With WC, we obtain for Al2 Mn1 in P4/mmm a mean density of states in a window of roughly ±0.2 eV centred on EF of 0.541 states/eV per atom, an average vF of 3.902 10⁵ m/s, a spin polarisation of the electronic states near the Fermi level of -7.71 % and a maximum site-projected spin moment of 1.450 μB.

With vdW-DF-cx, we obtain for Bi2 Lu3 P1 in P3̄m1 (-1.5% biaxial strain in the (0001) plane) a mean density of states in a window of roughly ±0.2 eV centred on EF of 0.240 states/eV per atom.